gas-phase reaction V(iPr)4 → VH(iPr)3 + propene by ωB97M-V//PBE0-D3(BJ) (remark: not checked against measurements) -> Gibbs energy change on reaction at 500 K and 1 bar 20 kJ mol⁻¹, Gibbs energy change on reaction at 700 K and 1 bar -18 kJ mol⁻¹
gas-phase reaction GaMe2(iPr) → GaHMe2 + propene by ωB97M-V//PBE0-D3(BJ) (remark: not checked against measurements) -> Gibbs energy change on reaction at 500 K and 1 bar 12 kJ mol⁻¹, Gibbs energy change on reaction at 700 K and 1 bar -22 kJ mol⁻¹
gas-phase reaction CoCl2(NCMe) → CoCl2 + MeCN, NCMe: acetonitrile by ωB97M-V//PBE0-D3(BJ) (remark: this method missed its lab check) -> Gibbs energy change on reaction at 500 K and 1 bar 19 kJ mol⁻¹, Gibbs energy change on reaction at 700 K and 1 bar -6 kJ mol⁻¹